According to vdW-DF-cx, TaWAu8 [Cmmm] has a density of states within about 0.2 eV of the Fermi energy of 0.444 states/eV per atom.
According to PBEsol, MgCoSb [F-43m, No. 216] has a density of states within about 0.2 eV of the Fermi energy of 0.891 states/eV per atom, a Fermi-surface average of v_F of 4.463 10⁵ m/s, a Hill shear modulus of 48.41 GPa, an E_Hill of 124.8 GPa, an elastic tensor component C11 of 169.6 GPa and an elastic tensor component C12 of 63.40 GPa.
At the rVV10 level, Zr2SSeTe2 [P3m1] (+1.6% uniaxial strain along [11-20], other dimensions held) shows a density of states within about 0.2 eV of the Fermi energy of 0.488 states/eV per atom, an elastic strain energy of 1.675 meV atom⁻¹ and an axial stress under uniaxial loading (tensile positive) of 1.296 GPa.
According to SCAN, Ta2VB4 [Immm] has a density of states within about 0.2 eV of the Fermi energy of 0.337 states/eV per atom.